Calculated properties

| crystal | space group | system | method | remark | result | measured |
|---|---|---|---|---|---|---|
| ordered Bi2Se0.5S0.5Te2 | Pm | - | r2SCAN+rVV10 | - | theoretical E_g^dir 0.857 eV | - |
| Ta5Fe | P4/mmm | - | EAM (force field) | - | lowest zone-center optical phonon frequency (negative if imaginary) 66.28 cm^-1 | - |
| HfMoSn2S8 | C2/m | - | r2SCAN-L | - | mean density of states in a window of roughly ±0.4 eV centred on E_F 0.455 states/eV per atom | - |
| V8Ga4BC3 | R3m | - | DFT-PBEsol | - | theoretical electronic band gap 0.00 eV | - |
| ordered SiS1.5Se0.5 | P-1 | P-1 order with 0% unlike pairs | TASK | - | theoretical electronic band gap 3.88 eV | - |
| MgPd4O8 | R-3m | +3.6% shear strain between [11-20] and [1-100] | DFT-PBEsol | - | strain energy per atom -13.96 meV atom⁻¹; shear stress σ_s -2.089 GPa | - |
| LiNbO3-type lithium tantalate | - | - | DFT-PBEsol | - | theoretical electronic band gap 3.70 eV | band gap = 4.8 eV |
| TaAg3Al2 | P63/mmc | - | DFT-r2SCAN | - | mean density of states in a window of roughly ±0.4 eV centred on E_F 0.420 states/eV per atom | - |
| BaMg5Ni2 | Immm | on the lattice of BaMg5Au2 | vdW-DF-C09 | - | theoretical electronic band gap 0.00 eV | - |
| Y4O3 | I4/mmm | - | DFT-HSE06 | doubtful: it includes the strain energy of another functional's geometry | ΔH_f -2.47 eV/atom | - |
| Al6PSb5 | Pmmm | at 3 GPa | DFT-r2SCAN | - | longest P–X distance (X = first-shell neighbor) 2.589 Å; ΔV/V -4.682 % | - |
| NaAgTlPO4 | I-4 | - | r2SCAN+D3(BJ) | - | m_h* (harmonic average over directions) 2.114 m_0 | - |
| W4PtS10 | C2/m | - | optB88-vdW | doubtful: it includes the strain energy of another functional's geometry | ΔH_f -0.82 eV/atom | - |
| In2Al4As5P | P3m1 | - | DFT-r2SCAN | - | S-wave velocity of the polycrystalline material 3.018 km/s; Debye characteristic temperature from elastic data 345.7 K | - |
| Ga4B4As6BiSb | Pm | - | DFT-HSE06 | - | theoretical electronic band gap 0.72 eV | - |
| Rb2SbSeCl5 | I4mm | +1.12% shear strain between [110] and [001] | DFT-HSE06 | - | theoretical electronic band gap 1.18 eV | - |
| Al2STe2 | Imm2 | - | HSEsol | - | theoretical E_g^dir 3.348 eV; m_h* (harmonic average over directions) 0.564 m_0 | - |
| CuCoSe2 | P-4m2 | - | DFT (LDA) | not the ground state | net magnetic moment μ 0.53 μ_B/atom | - |
| Lu4SnSiS2 | I-4m2 | - | DFT-HSE06 | - | mean density of states in a window of roughly ±0.2 eV centred on E_F 0.120 states/eV per atom | - |
| V3GaC2 | P63/mmc | - | PET-OMat-S (machine-learned potential) | - | modulus of rigidity (Hill average) 128.9 GPa; E_Hill 311.8 GPa; elastic stiffness constant C11 342.7 GPa; elastic stiffness constant C12 78.15 GPa; elastic stiffness constant C13 118.4 GPa; elastic stiffness constant C33 293.5 GPa | - |
| HfTa | Pm-3m | -2.25% biaxial strain in the (001) plane | r2SCAN-L | doubtful | strain energy per atom -2.070 meV atom⁻¹ | - |
| Fe2WCSn | P4/mmm | - | PBEsol+DMFT | - | largest local d moment surviving at long times in the paramagnet 1.379 Bohr magnetons; largest instantaneous d-electron local moment 2.074 Bohr magnetons; quasiparticle mass enhancement 1/Z 3.732 | - |
| In3B3N4P2 | Amm2 | at 10 GPa | rev-vdW-DF2 | - | volume 13.0 Å³/atom | - |
| thortveitite-type scandium disilicate | - | at 3 GPa | HSE06+BSE | - | binding energy of the first direct exciton 1.154 eV; 589 nm refractive index with excitonic contributions included 1.906 | Sc2Si2O7 (C2/m) at ambient pressure: refractive index = 1.754 (at 589 nm, least principal value) |